Simulation summary

crystal; symmetry; system; functional; result
AgTi₂; I4/mmm, #139; -; r2SCAN; volume 17.1 Å^3/atom
Cu₅Mo; P6̄2m, #189; -; optB88-vdW; density of states N(E) averaged over approximately EF ± 0.2 eV 0.521 states/eV per atom
TiW6Al; P4/mmm; -; r2SCAN; density of states N(E) averaged over approximately EF ± 0.2 eV 0.727 states/eV per atom
CuLa₂PdSi₄; Amm2, #38; at the lattice parameters of La₂NiCuSi₄; r2SCAN; "average nearest-neighbor distance 2.562 angstrom; avg. NN distance at the Pd site (5 neighbors) 2.415 angstrom"